Computed values

cubic double perovskite Sr2AlNbO6, temperature: 300, grain: 20 by r2SCAN meta-GGA -> lattice thermal conductivity along the c axis at room temperature (BTE, r2SCAN) 8.89 W/mK
MgBeMn2Ga4Mo3O16 [P63mc] by HSE06 hybrid DFT -> calculated VBM–CBM gap 2.62 eV
SiC [P-3m1, trigonal] by HSE06 hybrid DFT -> calculated VBM–CBM gap 1.19 eV [experimental value: SiC (3C): band gap = 2.3 eV (indirect; same value listed for 0 K and room temperature)]
Ca3MgAg3 [Cmcm, orthorhombic] by GGA-PBEsol -> magnetization M 0.00 Bohr magnetons per atom
Zn2PI [Pna2_1, orthorhombic] by r2SCAN+rVV10 -> calculated VBM–CBM gap 2.46 eV
wakefieldite (YVO4), temperature: 600 by HSE06 hybrid DFT -> c-axis κl at T = 600 K obtained by solving the BTE at the HSE06 level 5.81 W/mK
TlCrV3O8 [Cm, monoclinic] by r2SCAN+U -> density 6.08 g/cm³, E_compound − E_competing phases 6 meV/atom
Lu3HfPt4Sn4 [I-42m, tetragonal] by r2SCAN meta-GGA -> G-modulus 46 GPa, Young modulus 122 GPa